{"compound": "LiNiVF7", "space_group": "C2", "method": "r2SCAN+U", "density [g/cm³]": 3.77, "energy above competing phases [meV/atom]": 14}
{"compound": "Na₂BaSe₂", "space_group": "#62", "method": "r2SCAN+rVV10", "density [g/cm³]": 3.96, "energy above competing phases [meV/atom]": 114, "cohesive energy [eV/atom]": 3.57}
{"compound": "Sr₃Ni₂O₅Cl₂", "space_group": "#139", "method": "DFT-r2SCAN", "density [g/cm³]": 4.90, "energy above competing phases [meV/atom]": 38, "cohesive energy [eV/atom]": 4.82, "states at Fermi level [per eV per atom]": 0.16}
{"compound": "ordered Cs₀.₅Li₀.₅AsO₃", "space_group": "#1", "method": "DFT-r2SCAN", "density [g/cm³]": 3.89, "energy above competing phases [meV/atom]": 40, "cohesive energy [eV/atom]": 4.16}